a free-standing (010) film of 6 cation layers cut from antipolar orthorhombic (Pbca) HfO2, indexed on a 10.0 × 5.2 × 5.0 Å cell, with 5 H2O taken up on each face per 50 Å² cell
functional: r2SCAN+rVV10
remark: not checked against measurements
avg. bond length of surface O (CN = 3): 2.11 Å
average q$_{Bader}$ of surface O bound to 3 cations: -1.33 e
mean surface M–(μ_1-OH) distance: 2.09 Å
average Bader charge on surface OH species coordinated to 1 metal atom: -0.69 e
avg. M–OH bond length (surface OH, bound to 2 cations): 2.14 Å
average Bader charge per surface OH group with 2 cation neighbors: -0.67 e

freestanding (101)-oriented Hf$_{0.5}$Zr$_{0.5}$O$_{2}$ thin film 8 cation layers thick, cut from the ferroelectric orthorhombic Pca2_1 phase, [001] polar axis, Hf and Zr on alternating atomic planes, coverage per 37 Å² of 2 OH⁻ (positive face) and 2 H⁺ (negative face)
functional: r2SCAN+rVV10
remark: not checked against measurements; it may have no barrier to the lower form; only metastable
⟨d$_{M}$–O⟩ for μ_3-O at the positive polar surface: 2.14 Å
average Bader charge on O atoms bonded to 3 cations at the positively polarized surface: -1.33 e
average cation–OH bond length for 1-fold coordinated OH on the positive polar surface: 1.96 Å
mean Bader charge on OH bonded to 1 cation at the positive polar face: -0.67 e
average M–OH distance for OH bridging 2 metal centers on the P+ side: 2.22 Å
mean net charge from Bader analysis of OH with 2 cation neighbours on the polarisation's positive face: -0.70 e